First-principles data

PET-OMat-S (machine-learned potential) run on Pb2CaWO6 (Fm-3m) (remark: without LO-TO splitting) finished: top zone-centre optical mode = 826 1/cm
PBE+D3(BJ) run on In6Se5S, two-dimensional structure, +1% uniaxial strain along the shortest lattice vector (remark: doubtful) finished: conduction band minimum below the vacuum level = 4.30 eV
DFT (r2SCAN) run on Ge2InSbTe5 (P3m1), +3% strain applied along the [1-100] axis (remark: doubtful) finished: average DOS within approximately ±0.2 eV of the Fermi level = 0.263 states/eV per atom
DFT-PBEsol run on YCsF4 (R-3m) finished: calculated E_gap = 6.89 eV
DFT-PBE run on cubic KBH4 (F-43m) finished: a = 6.708 Å, volumetric mass density = 1.187 g/cm³, ⟨dNN⟩ = 1.496 Å, smallest first-neighbour distance of boron = 1.230 Å, d_max from B to its first coordination shell = 1.230 Å [expt.: a = 6.729 Å (cubic), density = 1.178 g/cm³ (cubic)]
GFN1-xTB (tight binding) run on Ga6P5As (Cm) finished: volume per atom = 23.8 Å3/atom
PET-OMAD-S (machine-learned potential) run on ZnSiN2 (P3m1) (remark: without LO-TO splitting) finished: top zone-centre optical mode = 1004 1/cm
PET-MAD-S 1.6+D3(BJ) (machine-learned potential) run on Al2Sc3Y2N7 (Imm2) finished: formation energy from the elements = -1.86 eV/atom
DFT-PBE run on Ni3FeB2 (Fmm2) finished: a = 4.223 Å, unit-cell edge length b = 7.126 Å, unit-cell parameter c = 7.070 Å, volumetric mass density = 7.915 g/cm³, ⟨dNN⟩ = 2.133 Å
DFT-PBEsol run on CsErSe4 (P4/nbm), -0.8% uniaxial strain along [001] (remark: not the ground state) finished: magnetization M = 0.45 Bohr magnetons per atom
PET-OMat-S (machine-learned potential) run on YCd4BiO4 (P4/mmm) finished: shear modulus (VRH average) = 23.15 GPa, Hill Young's modulus EH = 62.25 GPa, second-order elastic constant C11 = 105.6 GPa, second-order elastic constant C12 = 77.68 GPa, second-order elastic constant C13 = 44.98 GPa, second-order elastic constant C33 = 77.08 GPa
revPBE+D3(BJ) run on GaAl2NP2 (P3m1), 3 GPa finished: volume per atom = 16.3 Å3/atom
DFT (LDA) run on NbTi2CN2 (Imm2), at the lattice parameters of Ti2HfCN2 finished: average DOS within approximately ±0.2 eV of the Fermi level = 0.386 states/eV per atom
hybrid DFT (HSE06) run on SnZrHfSe6 (P3m1) finished: calculated E_gap = 0.97 eV
DFT-PBE run on NbVN2 (P-6m2), +1% (11-20) biaxial strain finished: volume per atom = 9.9 Å3/atom
PET-OMat-S (machine-learned potential) run on ZrSi5N8 (R-3m) finished: second-order elastic constant C44 = 178.8 GPa
HSE06@PBE run on TaLi2SbO6 (R-3) finished: calculated lowest direct bandgap = 5.050 eV
DFT (LDA) run on Ga2TeSe (R3m) finished: volume per atom = 26.2 Å3/atom
PET-OMat-S (machine-learned potential) run on GaInN2 (P3m1) finished: formation energy from the elements = -0.17 eV/atom
SevenNet-0 (machine-learned potential) run on AuLiF6 (R-3), +1.6% (0001) biaxial strain finished: minimum optical phonon frequency ω_min at the Γ point (imaginary modes negative) = 83.84 1/cm
revPBE run on Al3Ga3P5As (P3m1) finished: mh* (harmonic average over directions) = 0.344 m_e
MS2 run on AlInScN3 (P3m1), +1% (0001) biaxial strain finished: calculated E_gap = 2.06 eV
AM05 run on CaB2SnO6 (R-3), 12 GPa finished: CBM effective mass = 0.79 m_e
DFT-PBEsol run on CuInAsCl (I212121), +3.6% biaxial strain in the (001) plane finished: strain energy = 9.360 meV atom⁻¹, half-trace of the in-plane stress tensor (compression negative) = 1.800 GPa
DFT-PBE run on rock-salt ZrN, +3% strain applied along the [111] axis finished: average DOS within approximately ±0.2 eV of the Fermi level = 0.340 states/eV per atom, average Fermi velocity = 9.662 10⁵ m/s, strain energy = 10.28 meV atom⁻¹, σ (uniaxial, tension positive) = 9.190 GPa
DFT-PBEsol run on β-tridymite SiO2, -2.4% strain applied along the [11-20] axis finished: CBM effective mass = 0.59 m_e [expt.: SiO2 (amorphous): electron mass = 0.5 m_e (film, tunnelling effective mass, thermally grown thin oxide, Fowler-Nordheim tunnelling)]
DFT-PBE run on GaInPAs (Pmm2), +1.5% biaxial (001) strain at constant perpendicular cell length (remark: without LO-TO splitting) finished: top zone-centre optical mode = 294 1/cm
DFT-PBE run on MnCrO4 (Cmmm) finished: d_max from O to its first coordination shell = 1.916 Å
PBEsol+D3 run on MgZnSiO4 (I212121), +1.5% shear strain between [010] and [100] finished: CBM effective mass = 0.37 m_e
PW91 run on Ge2SiC (Pmm2), at 7.5 GPa finished: average DOS within approximately ±0.4 eV of the Fermi level = 0.132 states/eV per atom
RPBE run on Mn2NiAgSb2 (R3m), on the lattice of Mn2NiCuSb2 finished: magnetization M = 1.43 Bohr magnetons per atom
WC run on FeSiAs (F-43m) finished: average DOS within approximately ±0.2 eV of the Fermi level = 0.717 states/eV per atom, average Fermi velocity = 3.721 10⁵ m/s